Hf2Ni2AlAs in I-42d, uniaxial strain ε = +1% along [001] by r²SCAN (remark: doubtful) -> directionally averaged hole effective mass (harmonic mean) 0.640 m0
Cd5MgS3Se3 in P3m1 by GGA-PBEsol -> directionally averaged hole effective mass (harmonic mean) 0.288 m0
Na4K2I5Cl in C2/m by WC -> directionally averaged hole effective mass (harmonic mean) 0.959 m0
Al2GeSe in I-42d, -0.8% biaxial strain in the (001) plane by MS1 -> directionally averaged hole effective mass (harmonic mean) 0.538 m0, total energy per atom referenced to zero strain 1.066 meV/atom, mean in-plane stress (negative in compression) -0.832 GPa